DFT results

When Ag substituting for Ge (site 1 of 2) in Ge (space group P43212) (1 in 48) is calculated with r2SCAN+SOC (remark: doubtful: it includes the strain energy of another functional's geometry), the substitution energy is 1.93 eV.
When a neutral N interstitial (Nᵢ) in Ir₅RhAl₆ (space group Cmmm) (relative to the pure elements, supercell of 36 atoms) is calculated with optB88-vdW (remark: doubtful: it includes the strain energy of another functional's geometry), the formation energy is 3.05 eV.
We ran DFT (PBEsol) on CoAg₂Cu₃ (space group P3̄m1) and found that its cell volume per atom is 13.1 Å³/atom.
We ran r2SCAN meta-GGA on a (110)-oriented slab of PtZnIn (approx. thickness 11 Å, Sn instead of the outermost In) and found that its calculated E_g is 0.00 eV.
We ran HISS on a neutral Mg vacancy (site 1 of 7) in Mg14NiSn (space group Amm2) (32-atom cell) and found that its mean density of states in a window of roughly ±0.4 eV centred on E_F is 0.322 states/eV per atom.
We ran MN12-SX on Rb5KAsBi (space group P3m1) and found that its calculated E_g is 0.19 eV.
We ran TASK on BaPbZr₂O₆ (space group Imm2) and found that its calculated E_g is 4.72 eV.
When NaLiS₂ (space group I4̄m2) is calculated with optB88-vdW, the calculated E_g is 1.35 eV.
We ran HSE06 hybrid DFT on the (110) surface of La₅CS₄ (space group I4/m) (film 19.3 angstroms in thickness) and found that its mean density of states in a window of roughly ±0.2 eV centred on E_F is 0.346 states/eV per atom.
We ran DFT-LDA on the (112̄0) surface of CoCuIn₃ (space group P3m1) (film 4.4 angstroms in thickness) and found that its vacuum work function is 4.24 eV.
We ran HSEsol on CaMg3O4 (space group Pmmm) and found that its calculated largest E_g near the Fermi energy is 5.672 eV and its calculated energy of the lowest unoccupied state relative to the highest occupied state is 5.672 eV.
We ran GFN1-xTB (tight binding) on a neutral S-on-Se antisite (site 1 of 6) in ZrPt3S2Se6 (space group P3m1) (36-atom cell) and found that its mean density of states in a window of roughly ±0.4 eV centred on E_F is 0.468 states/eV per atom.
We ran DFT (PBEsol) on ScGe2TaO8 (space group I-4m2) and found that its E_form is -2.46 eV atom⁻¹.
We ran HSE06 hybrid DFT on a Ga dopant on a Cd site (Ga(Cd)) (next to 4 S) in Cd₃S₂Se (space group Pmn2₁) (substituted fraction x = 1/12) and found that its calculated largest E_g near the Fermi energy is 1.228 eV and its calculated energy of the lowest unoccupied state relative to the highest occupied state is 0.000 eV.
We ran DFT-LDA on a neutral missing K atom (v(K)) in K₂Po (space group Fm3̄m) (24 atoms/cell) and found that its cell spin magnetic moment is 0.996 Bohr magnetons and its largest atomic spin magnetic moment is 0.200 Bohr magnetons.
We ran r2SCAN+D3(BJ) on TeP₂O₆ClF (space group P3) and found that its cell volume per atom is 15.9 Å³/atom.
We ran HSE06 hybrid DFT on the (110) surface of Ga2PSb (space group I-42d) (12.3 Å film) and found that its E_vac − E_VBM is 5.29 eV.
When Ca₂ZrSnP₂N₂ (space group P2/m) is calculated with DFT (PBEsol), the cell volume per atom is 17.7 Å³/atom.
When ferroelectric LiTaO₃ is calculated with HSE06 hybrid DFT, the calculated largest E_g near the Fermi energy is 5.411 eV and the calculated energy of the lowest unoccupied state relative to the highest occupied state is 5.411 eV. Experimentally, LiTaO3 (R3c) has a band gap of 4.7 eV.
We ran BEEF-vdW on the (110) surface of Cu₂CdSiS₂Se₂ (space group Fmm2) (film 13.9 angstroms in thickness) and found that its calculated E_g is 0.58 eV.
When the (110) surface of AgBO₂ (space group I4̄2d) (film 11.5 angstroms in thickness) is calculated with revTPSS, the conduction band minimum below the vacuum level is 4.20 eV.
When a (110) film of MnFe2PdNi2 (about 7 Å thick (on the ordered crystal's own axes), with Co for the outermost Mn) is calculated with HSE06 hybrid DFT, the magnetic moment is 1.86 μB per atom.
When a neutral Cu interstitial in MoZnInF6 (space group P312) (27-atom cell) is calculated with HSE06 hybrid DFT, the calculated energy of the lowest unoccupied state relative to the highest occupied state is 0.878 eV, the cell spin magnetic moment is 10 Bohr magnetons and the largest atomic spin magnetic moment is 2.622 Bohr magnetons.
We ran r2SCAN meta-GGA on In₂MnTi₂S₆ (space group C2/m) and found that its ρ is 4.003 g/cm^3, its average distance from each atom to its closest neighbor is 2.555 Å, its unit-cell parameter a is 6.162 Å, its b is 10.70 Å, its c-axis lattice parameter is 7.467 Å and its β (conventional cell) is 105.3 °.
When NaHgPS4 (space group I-4) is calculated with HISS, the calculated E_g is 3.87 eV.
We ran TM on the (001) surface of HfB₁₂ (space group Fm3̄m) (film 11.0 angstroms in thickness) and found that its mean density of states in a window of roughly ±0.2 eV centred on E_F is 0.158 states/eV per atom.
We ran vdW-DF-cx on the (11-20) surface of LiBC (space group P63/mmc) (6.9 Å film) (remark: doubtful: it includes the strain energy of another functional's geometry) and found that its surface energy σ is 3.05 J m⁻².
We ran HSE06 hybrid DFT on a two-dimensional structure of Nb₄GeSe₈ (space group C2/m) (2 monolayers) and found that its mean density of states in a window of roughly ±0.2 eV centred on E_F is 0.381 states/eV per atom.
When Nb2C (space group P-3m1) is calculated with PET-OMat-S (machine-learned potential), the shear modulus (VRH average) is 83.26 GPa, the E_Hill is 220.8 GPa, the single-crystal elastic constant C11 is 381.4 GPa, the single-crystal elastic constant C12 is 116.7 GPa, the single-crystal elastic constant C13 is 128.2 GPa and the single-crystal elastic constant C33 is 392.8 GPa.
When a Ge dopant on an Al site (Ge(Al)) (site 1 of 3) in GaAl₅N₅P (space group R3) (substituted fraction x = 1/10) is calculated with HSE06 hybrid DFT, the calculated largest E_g near the Fermi energy is 1.815 eV, the calculated energy of the lowest unoccupied state relative to the highest occupied state is 0.098 eV, the cell spin magnetic moment is 0.994 Bohr magnetons and the largest atomic spin magnetic moment is 0.221 Bohr magnetons.
We ran HSEsol on an Y dopant on a Nb site (Y(Nb)) in cubic Nb₃Sn (substituted fraction x = 1/24) and found that its mean density of states in a window of roughly ±0.4 eV centred on E_F is 0.819 states/eV per atom.
We ran DFT (PBEsol) on LaGaAl3 (space group I4mm) and found that its lowest q = 0 optical phonon frequency ν_opt (minus sign if imaginary) is 99.44 cm⁻¹.